formula; theory; remark; adsorption energy referenced to the isolated gas-phase atom (negative if bound) [eV]
single Co adatom on a single pseudomorphic layer of Pd on Ru(0001); PBEsol; "the same calculation in r2SCAN+rVV10 missed its lab check on metal adatoms; the added element's arrangement is assumed"; -3.556
a single Cu adatom on W(110) with Bi in a quarter of its top layer; r²SCAN+rVV10; "this method missed its lab check on metal adatoms; the adatom is metastable, as it's lower once it enters or rearranges the surface; the added element's arrangement is assumed"; -3.457
individual W atom on the (111) surface of Au; RPBE; "the same calculation in r2SCAN+rVV10 missed its lab check on metal adatoms; the adatom is metastable, as it's lower once it enters or rearranges the surface"; -2.615
a single Co adatom on one layer of pseudomorphic W on Ta(110); PBEsol; "the same calculation in r2SCAN+rVV10 missed its lab check on metal adatoms; the added element's arrangement is assumed"; -5.285
a single Cu adatom on Mo(110) under 1.5% of biaxial compression; r²SCAN+rVV10; this method missed its lab check on metal adatoms; -3.750
a single Co adatom on Cu(100) with In in a quarter of its top layer; PBEsol; "the same calculation in r2SCAN+rVV10 missed its lab check on metal adatoms; the adatom is metastable, as it's lower once it enters or rearranges the surface; the added element's arrangement is assumed"; -3.542
lone Ru adatom on the Ir-alloyed Co(0001) surface, with Ir in 25% of top-layer sites; r²SCAN+rVV10; "this method missed its lab check on metal adatoms; the added element's arrangement is assumed"; -4.905
single adsorbed Rh atom on Rh(111) surface-alloyed with Pb to 25% of the top layer; r²SCAN+rVV10; "this method missed its lab check on metal adatoms; the slab's magnetism may be an artefact; the added element's arrangement is assumed"; -4.007
a single Cu adatom on monolayer 1T-PtSe2; rev-vdW-DF2; the same calculation in r2SCAN+rVV10 missed its lab check on metal adatoms; -1.820